r2SCAN+U gives RbLiCoO3 [Cmcm, no. 63] a rubidium electric field gradient (V_zz) of 8.78 ×10²¹ V/m², a Rb-site field-gradient asymmetry parameter of 0.05, a modulus of the rubidium nuclear quadrupole coupling e²Qq/h of 28.3 MHz, a highest ν_NQR(Rb) of 14.2 MHz, a lithium electric field gradient (V_zz) of -0.048 ×10²¹ V/m² and a Li-site field-gradient asymmetry parameter of 0.69.
r2SCAN+rVV10 shifted to the HSE06 gap predicts that ZrS2IBr [P-1, no. 2] has a computed absorption onset relative to the band gap of 0.11 eV, an optical absorption edge at 10 μm⁻¹ (direct transitions only) of 3.18 eV, a linear absorption coefficient (direct transitions, 589 nm) of 0.00 per μm and an ideal solar cell efficiency for a 0.5 μm thick absorber with direct absorption only of 15.3 %.
r²SCAN predicts that AuInSnS3 [Cmcm] has an enthalpy of formation of -0.50 eV atom⁻¹.
r2SCAN+U predicts that NaFe(SeO3)2 [Pnma, no. 62] has a m_e* of 7.80 m0.
r²SCAN gives Ba6SnGe2 [Immm, no. 71] a splitting between the top valence band and the next same-spin band of 0.09 eV.
r2SCAN+rVV10 predicts that (C10H6)(C8H4N2) [P-1] has a distance between the nearest carbon and hydrogen atoms of 1.07 angstrom, a distance between the nearest carbon and nitrogen atoms of 1.16 angstrom and a shortest C–C distance of 1.21 angstrom.
r²SCAN predicts that LaAg(SeO4)2 [P-1, no. 2] has a m_e* of 0.52 m0.
r²SCAN gives KAlTi2O6 [C2/c, no. 15] an electron density-of-states effective mass of 7.0 m0, an effective DOS N_c (T = 300 K) of 4.6e+20 per cm³, an energy distance from the lowest conduction band to the next of 0.36 eV, a hole mass of 4.0 m0, a m_h* (DOS) of 7.5 m0 and an effective density of states in the valence band at 300 K of 5.1e+20 per cm³.